At the HSE06+D3(BJ) level, AsSeCl [P3m1] shows a calculated band gap of 1.65 eV.
At the HSE06 level, the (001) surface of Cu5Zn6 [Immm] (11.3 Å film) shows a calculated band gap of 0.00 eV.
At the HSE06 level, tetragonal Mo3V5 [P4/mmm] shows a calculated band gap of 0.00 eV.
According to HSE06, the (010) facet of monoclinic GaPd2Pt3 [C2/m] (slab thickness = 4.2 Å) has a calculated band gap of 0.00 eV.